RbSbCl3F (P21/m) was studied in r²SCAN, where its formation energy from the elements equals -1.76 eV per atom.

CrB-type YSi was studied in PBEsol, from the Fermi surface, where its mean plasma frequency equals 3.74 eV.